Computed values

Formula; Space group; Case; Theory; Remark; Result
the reaction cod* → cyclo[CCH2CH2CHCHCH2CH2CH]* + H* on Al/Cu-terminated θ-CuAl2(101); -; cod: 1,5-cyclooctadiene; r2SCAN+rVV10//rev-vdW-DF2; not checked against measurements; ΔEr (each adsorbed species calculated separately) -0.38 eV
Ga2O3 (amorphous); -; O atom (neighbours Ga at 1.81 Å (which has 4 O), Ga at 1.83 Å (4 O)), defect-free, quenched sample 5, 1 eV broadening, energy scale calibrated to ZnO's measured peak; r2SCAN with a full core hole; "such values missed their lab check; a learned potential made the glass"; "photon energy at which the O K-edge absorption cross section first reaches 0.25 Mb 532.48 eV; O K-edge absorption centroid position in the 528–548 eV window 538.45 eV; O K-edge XAS peak position (1st of 4 peaks) 534.5 eV; E_peak (O K-edge XAS, 2nd of 4 peaks) 537.0 eV; photon energy at the 3rd of 4 O K-edge absorption maxima 539.9 eV; energy of the 4th of 4 peaks in the oxygen K-edge X-ray absorption spectrum 546.4 eV"
Si(100)-(2×1):H with one H bonded to each Si of every dimer; -; band of the antisymmetric stretch of H bonded to Ru and Si (one mode per cell) at the reacting site after the step Si-H* + Ru(EtCp)(dmpd) → Si-Ru(EtCp)* + Hdmpd (dmpd = 2,4-dimethylpentadienyl), 1.2 nm² cell; rev-vdW-DF2; the product may have lower forms; vibrational frequency in the harmonic approximation 1029 1/cm
4H-SiC(000-1) with one H on each top C atom; -; etch step (*Si)3CH + Cl(g) → (*Si)3C• + HCl(g) (Cl• taking H), 0.98 nm² cell; RPBE//r2SCAN+rVV10; "not checked against measurements; on the hexagonally stacked one of this polytype's two terraces; the gas has taken charge in one state, which semilocal DFT tends to put too low; without the halogen atom's spin-orbit coupling"; energy of adsorption before the reaction step (negative if bound) -1.05 eV
alpha-cristobalite SiO2 (101) surface carrying 4.9 × 10¹⁴ single silanols/cm²; -; band of the torsion of OH bonded to Mo (one mode per cell) at the reacting site before the step O-MoCl3(OH)* + H2O → O-MoCl2(OH)2* + HCl (earlier: MoCl5 binds at O-H and loses Cl as HCl, then H2O replaces the grafted group's Cl with OH, releasing HCl), 1.6 nm² cell; rev-vdW-DF2; "such values missed their lab check in r2SCAN+rVV10; less sure, as it couples to atoms that were held"; vibrational frequency in the harmonic approximation 770 1/cm
hafnium nitride (HfN); No. 225; vacancy-assisted Nb migration, on Hf's site, paired with a vacancy of Hf, rich limits set by the pure elements or spontaneous vacancies, ignoring other compounds; optB86b-vdW on r2SCAN geometries; "the same calculation in r2SCAN missed its lab check; diffusion in real samples may be far faster"; "diffusion activation energy at the equilibrium vacancy concentration under Hf-rich conditions 6.22 eV; diffusion activation energy at the equilibrium vacancy concentration under N-rich conditions 4.56 eV"
monoclinic zirconia; -; Cr on the Zr site, charge 0, spin 1, about C1 symmetry, nucleus: O with 1 Cr at 1.88 Å and 2 Zr at 2.08 Å, 1.88 Å from the atom with the most spin; r2SCAN on HSE06 geometries; in a test radical the isotropic part was over 25% off the all-electron value; "a_iso(¹⁷O) -1.42 MHz; A_dip(¹⁷O) (A∥ = A_iso + 2A_dip) 2.79 MHz"
pristine GaAs (110) facet; -; N atom (bonded to 2 C and Si) of intact adsorbed SiMe2(NMe2)2, coverage 0.74 per nm²; r2SCAN on r2SCAN+rVV10 geometries; -; "net Bader charge of the nitrogen atom in the ground state -1.59 e; final-state Bader charge of N, including the core-hole charge -1.34 e; ΔN_Bader of the adsorbate (core-hole state minus ground state, overestimates charge transfer) 0.12"
Ta45Ti30N25 in the amorphous state; -; melt-quenched; PBEsol; a learned potential made the glass; density 11.5 g/cm³
monoclinic HfO2; P21/c; Si on Hf's site next to W on Hf's site, net spin 1 μB at charge +1 and 2 μB at charge 0, in a metastable form at charge +1; HSE06; "the host also self-traps holes; such energies were too low in their lab check"; "vertical emission energy for radiative hole capture at charge state 0 2.44 eV; vertical valence-band-to-defect transition energy, initial charge +1 4.28 eV"
Si dangling bond (backed by three Si) with added NH2 near the interface of nitrided SiO2 on Si(001); -; 1.4 Å into the Si from interface 1; r2SCAN; "one site in one model; shallow levels aren't counted; a lower structure may be missing; its depth differs with its charge"; defect charge stable across the Si bandgap 0.00 e
amorphous oxide with a metal composition of In:Ga:Zn = 1:1:4; -; O atom (neighbours Ga at 1.86 Å (which has 4 O), Zn at 1.92 Å (4 O), In at 2.09 Å (6 O)), defect-free, quenched sample 5, 1 eV broadening, energy scale calibrated to ZnO's measured peak; r2SCAN with half a core hole; "such values missed their lab check; a learned potential made the glass"; "photon energy at which the O K-edge absorption cross section first reaches 0.25 Mb 532.06 eV; O K-edge absorption centroid position in the 528–548 eV window 538.71 eV; O K-edge XAS peak position (1st of 2 peaks) 534.2 eV; E_peak (O K-edge XAS, 2nd of 2 peaks) 537.3 eV"
interstitial C near the interface of SiO2 on the polar faces of 4H-SiC (model 3); -; 3.6 Å into the 4H-SiC from interface 2, the C face, (000-1), of 4H-SiC against SiO2, bonded to 1 C + 3 Si at charge +2, bonded to 1 C + 3 Si at charge -2; r2SCAN; "one site in one model; includes a wider rearrangement of the stack; its depth differs with its charge; the same calculation in HSE06 missed its lab check"; U_eff (q = 0) 0.03 eV
hafnium diselenide (HfSe2); No. 164; cleavage along the (0001) plane, 1T polytype, cut between atomic planes 3.10 Å apart, with Se outermost on both sides; r2SCAN+rVV10; on a k-mesh that may miss the band edges; "calculated band-gap energy at an unrelaxed cleavage opening of 0.15 Å 0.78 eV; calculated band-gap energy at an unrelaxed cleavage opening of 0.3 Å 0.79 eV; calculated band-gap energy at an unrelaxed cleavage opening of 0.45 Å 0.79 eV; calculated band-gap energy at an unrelaxed cleavage opening of 0.6 Å 0.80 eV; calculated band-gap energy at an unrelaxed cleavage opening of 0.64 Å 0.80 eV; calculated band-gap energy at an unrelaxed cleavage opening of 0.8 Å 0.80 eV"
Si0.5Ge0.5(100)-(2×1):H with one H per dimer atom; -; "C atom (in C5H5Mg; bonded to H, 2 C and Mg; one of 5 alike) of the adsorbed product of the step Si-H* + MgCp2 → Si-Mg(C5H5)* + CpH, coverage 0.82 per nm²"; PBEsol ΔSCF on r2SCAN+rVV10 geometries; "not checked against measurements; one random arrangement of the alloy; the product may have lower forms"; C 1s XPS chemical shift vs. C bonded to H, 2 C and Mg in gaseous Cp2Mg -0.60 eV
beta-Si3N4; P63/m; B on Si's site next to Hf on Si's site, charge 0, spin 1/2, about Cs symmetry, nucleus: Si with 4 N at 1.69 to 1.76 Å, 1.76 Å from the atom with the most spin; HSE06; the isotropic part lacks core polarization; "²⁹Si isotropic hf coupling (Axx + Ayy + Azz)/3 23.8 MHz; A_dip(²⁹Si) (A∥ = A_iso + 2A_dip) 0.40 MHz"
ZrS2/CuInP2Se6 heterostructure (monolayer on polar monolayer); -; √3×√3 on 1×1 cells, rotated by 30°, the polar layer strained to fit, the polar layer's dipole away from ZrS2, which lies on its side without the Cu; rev-vdW-DF2 with spin-orbit coupling; not checked against measurements; "valence band maximum relative to the vacuum above, at Γ in the supercell's folded zone -5.838 eV; wavefunction weight on layer 1 from the bottom at the valence band edge Ev 100 %; wavefunction weight on layer 2 from the bottom at the valence band edge Ev 0.00 %; CBM energy w.r.t. the top-side vacuum level, at M of the supercell BZ -5.506 eV; CBM weight on layer 1 from the bottom 4 %; CBM weight on layer 2 from the bottom 96 %"
surface reaction Al(N(CH3)2)F2(ads) → Al(N(CH3)2)F(ads) + F(ads) on aluminum-terminated Ni2Al3(10-11); -; -; r2SCAN+rVV10//rev-vdW-DF2; this method puts whole depositions too far uphill; ΔEr (each adsorbed species calculated separately) 0.35 eV
clean Ge(100)-p(2×2) with buckled dimers; -; reaction MeOH → OMe* + H* (dissociative adsorption), 1.28 nm² cell; r2SCAN+rVV10; -; "d(H–Ge) at the TS (bond formed) 1.75 Å; d(O–Ge) at the TS (bond formed) 1.94 Å; R(H-O) in the transition-state geometry, bond broken 1.45 Å; lower-bound estimate of the transition structure's imaginary frequency 1112 1/cm"
bare (001) surface of C54-TiSi2; -; Se atom (bonded to 2 H, and to Ti of the surface) of intact adsorbed H2Se, coverage 0.64 per nm²; r2SCAN ΔSCF on r2SCAN+rVV10 geometries; "its lab check passed, but had no case like this; the thin slab distorts; the surface is metastable, as it has a lower form; its calibration, in a metal, may not carry over; at best metastable, as a reacted form is lower"; Se 3d5/2 binding energy (referenced to the Fermi level, calibrated to one measured line) 56.55 eV
clean Mo(110); -; band of the umbrella of CH3 bonded to Ga and Mo (one mode per cell) at the reacting site after the step GaMe3 → GaMe2* + Me*, 1.1 nm² cell; r2SCAN+rVV10; "such values missed their lab check in r2SCAN+rVV10; the product may have lower forms"; "vibrational frequency in the harmonic approximation 1193 1/cm; harmonic frequency with H replaced by D 905 1/cm"
the reaction AlH(CH3)2* → AlH(CH3)* + CH3* on Al/Ir-terminated IrAl(110) precovered with 3.9 Al per nm²; -; 1.02 nm² cell; harmonic transition-state theory on r2SCAN+rVV10//rev-vdW-DF2; "the same calculation in rev-vdW-DF2 missed its lab check on clean surfaces' barriers; the saddle is mainly another motion than the bond's breaking"; log10 of the reactive uptake coefficient per gas-surface collision at T = 300 °C 0.0
IGZO (InGaZnO4); No. 10; Au on the Ga site, Ga and Zn ordered in rows, charge -1, spin 1/2, about Cs symmetry, nucleus: Au with 5 O at 2.07 to 2.35 Å, part of the defect and with the most spin; PBEsol on HSE06 geometries; "transition-metal guests' couplings missed their lab check; the orbital term is left out, and may be large"; "A_iso(¹⁹⁷Au) 53.2 MHz; b(¹⁹⁷Au) (A∥ = A_iso + 2b) 19.9 MHz"
Si–N bond rupture upon H3PO4 attack on the silicon nitride model compound SiF3-N(SiH3)2 in aqueous media; -; no further explicit waters, etchant at 1 mol/L, associative path; ωB97M-V/C-PCM//B3LYP-D4; this method missed its lab check; G(product complex) − G(separated reactants) at 25 °C 11.3 kJ/mol